Computed values

formula & space group & method & result \\
\hline
tetragonal GaVMoO₆ & P4₂nm, No. 102 & r2SCAN+U shifted to the HSE06 gap & real part of the refractive index at 589 nm with the electric field perpendicular to c 2.87; refractive index along the c axis at 589 nm 2.92 \\
Sr3In3Al2 & C2/m & r2SCAN & R at λ = 450 nm 54 %; R at λ = 550 nm 57 %; R at λ = 633 nm 56 %; R at λ = 650 nm 56 % \\
monoclinic BaCa₂CdCl₈ & P2/m, No. 10 & r2SCAN+rVV10 & volume 28.7 Å^3/atom \\
TiMnRh4Zn2 & P4/mmm & r2SCAN & abs(CQ) for Mn 2.28 MHz; highest-frequency Mn NQR line 0.674 MHz; Vzz at the Rh nucleus -2.28 ×10²¹ V/m²; Rh-site field-gradient asymmetry parameter 0.76 \\
Cs2LiNpBr6 & Fm-3m & r2SCAN+rVV10 & Np magnetic moment 3.73 μB \\
rhombohedral Cu₃TeS₃Cl & R3m, No. 160 & r2SCAN & Vzz at the Cu nucleus 1.85 ×10²¹ V/m²; Cu-site field-gradient asymmetry parameter 0.59; abs(CQ) for Cu 9.86 MHz; highest-frequency Cu NQR line 5.21 MHz; Vzz at the Te nucleus -32.3 ×10²¹ V/m²; Te-site field-gradient asymmetry parameter 0.00 \\
tetragonal La₁₀Au₃As₈O₁₀ & I4/m, No. 87 & r2SCAN & Fermi-level density of states 0.055 per eV per atom \\
hexagonal Mg₆MnN₅ & P6₃/mcm, No. 193 & HSE06 & theoretical energy band gap 2.60 eV \\
hexagonal La₂NiCuGe₂ & P6̄m2, No. 187 & r2SCAN & bulk modulus B 88 GPa \\
NaLiB2N2H10 & P-1 & r2SCAN+rVV10 & Vzz at the Na nucleus 0.63 ×10²¹ V/m²; Na-site field-gradient asymmetry parameter 0.78; abs(CQ) for Na 1.58 MHz; highest-frequency Na NQR line 0.865 MHz; Vzz at the Li nucleus -0.21 ×10²¹ V/m²; Li-site field-gradient asymmetry parameter 0.41 \\
Fr3Sn2Br9 & P-3m1 & r2SCAN+rVV10 & interband part of Im ε(ω) at a photon energy of 0.5 eV 13; interband part of Im ε(ω) at a photon energy of 0.75 eV 9.7; interband part of Im ε(ω) at a photon energy of 1 eV 2.5; interband part of Im ε(ω) at a photon energy of 1.25 eV 1.4; interband part of Im ε(ω) at a photon energy of 1.5 eV 1.2; interband part of Im ε(ω) at a photon energy of 2 eV 0.39 \\
tetragonal Ba₂SrNb₅O₁₅ & P4/mbm, No. 127 & r2SCAN & volume 13.7 Å^3/atom \\